First-principles data

- La2Ag2O5 (space group C2/m): PBEsol density of states within about 0.2 eV of the Fermi level 0.281 states/eV per atom